Crystal  System  Theory  Remark  Thermochemical threshold Eth(0 K) [eV]
electron-impact fragmentation of C₂F₅I gas into the cation CF₃CFI⁺ and the atomic anion F⁻  parent molecule: pentafluoroiodoethane  CCSD(T)//ωB97X-D3(BJ)  not checked against measurements  10.07
Mn(CO)₃⁺ formation from gas-phase MnCl(CO)₃ (e⁻ + MnCl(CO)₃ → Mn(CO)₃⁺ + Cl + 2e⁻)  -  PBE0-D3(BJ)//ωB97X-D3(BJ)  not checked against measurements  10.61
electron-impact fragmentation of La(NH₂)₃ gas into the positive ion La(NH₂)₂⁺ and the negative ion NH₂⁻  -  CCSD(T)//ωB97X-D3(BJ)  not checked against measurements  8.16
gas-phase dissociative ionization e⁻ + AlH(OMe) → Al(OMe)⁺ + H + 2 e⁻  -  CCSD(T)//ωB97X-D3(BJ)  not checked against measurements  10.16
CFI + F⁻ channel of DEA to gaseous CF₂I  -  ωB97M-V//ωB97X-D3(BJ)  not checked against measurements  0.81
gas-phase dissociative electron attachment e⁻ + ZnEt(NEtMe) → Zn(NEtMe)⁻ + C2H5  -  PBE0-D3(BJ)//ωB97X-D3(BJ)  not checked against measurements  1.57
gas-phase dipolar dissociation e⁻ + Ti(SiCl₃)Cl₃ → TiCl₃⁻ + SiCl₃⁺ + e⁻  -  r2SCAN-D4//ωB97X-D3(BJ)  not checked against measurements  7.93
gas-phase ion-pair formation e⁻ + SeH(vinyl) → SeH⁻ + C2H3⁺ + e⁻  -  ωB97M-V//ωB97X-D3(BJ)  not checked against measurements  9.43
gas-phase dipolar dissociation e⁻ + AlCl₃(AsH₃) → AlCl₃⁻ + AsH₃⁺ + e⁻  -  CCSD(T)//ωB97X-D3(BJ)  not checked against measurements  8.97
NiCl₂⁻ + C₂H₄ channel of dissociative attachment to NiCl₂(C₂H₄) in the gas phase  -  r2SCAN-D4//ωB97X-D3(BJ)  not checked against measurements  -1.98
the gas-phase ion-pair formation e⁻ + LaFCl2 → LaCl2⁺ + F⁻ + e⁻  -  r2SCAN-D4//ωB97X-D3(BJ)  not checked against measurements  9.38
gas-phase electron-impact dissociative ionization SnOI₂ + e⁻ → I⁺ + SnOI + 2e⁻  -  PBE0-D3(BJ)//ωB97X-D3(BJ)  not checked against measurements  12.15
gas-phase dissociative electron attachment e⁻ + Mg(iPr-amd)2 → Mg(iPr-amd)⁻ + iPr-amd  iPr-amd: N,N'-diisopropylacetamidinato  ωB97M-V//ωB97X-D3(BJ)  not checked against measurements  4.10
HCO⁺ formation from gas-phase HCOCl (e⁻ + HCOCl → HCO⁺ + Cl + 2e⁻)  -  r2SCAN-D4//ωB97X-D3(BJ)  not checked against measurements  12.02
the gas-phase dissociative ionization e⁻ + n-C4H10 → nPr⁺ (rearranged) + CH3 + 2 e⁻  parent molecule: butane  B2GP-PLYP-D3(BJ)//ωB97X-D3(BJ)  this method's mean absolute error is over its lab check's limit  10.84
electron-impact fragmentation of InHI gas into the cation InI⁺ and the atomic anion H⁻  -  r2SCAN-D4//ωB97X-D3(BJ)  not checked against measurements  9.04
gas-phase dissociative ionization e⁻ + Ir(Me-amd)(cod) → Ir(cod) + Me-amd⁺ (rearranged) + 2 e⁻  Me-amd: N,N'-dimethylacetamidinato, cod: 1,5-cyclooctadiene  r2SCAN-D4//ωB97X-D3(BJ)  not checked against measurements  12.94
gas-phase dissociative ionization e⁻ + SiI(NMe2)2 → SiI(NMe2) + NMe2⁺ + 2 e⁻  -  B2GP-PLYP-D3(BJ)//ωB97X-D3(BJ)  not checked against measurements; a ground state's spin is unsure; the ion is taken intact, though it has a lower isomer  10.87
gas-phase TaO₂⁺ production via e⁻ + TaO₂(OH) → TaO₂⁺ + OH + 2e⁻  -  ωB97M-V//ωB97X-D3(BJ)  not checked against measurements  13.62
gas-phase dissociative ionization e⁻ + InMe2(OH) → InMe(OH)⁺ + CH3 + 2 e⁻  -  r2SCAN-D4//ωB97X-D3(BJ)  not checked against measurements  9.09
gas-phase dissociative electron attachment e⁻ + Zn(EtCp) → Zn + EtCp⁻  -  r2SCAN-D4//ωB97X-D3(BJ)  not checked against measurements  -0.92
Al(SiH₃) + H⁻ channel of DEA to gaseous AlH(SiH₃)  -  r2SCAN-D4//ωB97X-D3(BJ)  not checked against measurements  1.74
gas-phase ion-pair formation e⁻ + SiCpCl3 → SiCpCl2⁺ + Cl⁻ + e⁻  -  PBE0-D3(BJ)//ωB97X-D3(BJ)  not checked against measurements  7.56
gas-phase dissociative electron attachment e⁻ + TeH(NMe2) → Te(NMe2)⁻ + H  -  PBE0-D3(BJ)//ωB97X-D3(BJ)  not checked against measurements  0.89
gas-phase negative ion formation via e⁻ + PHCl₂ → PHCl⁻ + Cl  -  CCSD(T)//ωB97X-D3(BJ)  not checked against measurements  1.81
gas-phase dissociative electron attachment e⁻ + Te(OH)(OiPr) → Te(OiPr) + OH⁻  -  B2GP-PLYP-D3(BJ)//ωB97X-D3(BJ)  not checked against measurements  1.07
gas-phase electron-impact dissociative ionization HCO + e⁻ → H⁺ + CO + 2e⁻  -  B2GP-PLYP-D3(BJ)//ωB97X-D3(BJ)  not checked against measurements  14.24
the gas-phase ion-pair formation e⁻ + Ir(EtCp)(C2H4)2 → Ir(C2H4)2⁺ + EtCp⁻ + e⁻  -  ωB97M-V//ωB97X-D3(BJ)  not checked against measurements; a ground state's spin is unsure  9.71
dissociative electron ionization of gaseous (GaBr₃)2 to GaBr₃⁺, neutral GaBr₃ and 2 electrons  -  r2SCAN-D4//ωB97X-D3(BJ)  not checked against measurements  11.12
the gas-phase ion-pair formation e⁻ + SnFBr3 → SnFBr2⁺ + Br⁻ + e⁻  -  B2GP-PLYP-D3(BJ)//ωB97X-D3(BJ)  not checked against measurements  8.41
electron-impact fragmentation of FeOBr gas into the cation FeO⁺ and the atomic anion Br⁻  -  PBE0-D3(BJ)//ωB97X-D3(BJ)  not checked against measurements  8.80
the gas-phase dissociative electron attachment e⁻ + IrH(CO)3 → Ir(CO)3⁻ + H  -  r2SCAN-D4//ωB97X-D3(BJ)  not checked against measurements  0.53